triclinic Ag1 As1 O3 (P1̄, no. 2), neutral O vacancy, O-rich limit / DFT (r2SCAN) / defect formation energy: 1.3 eV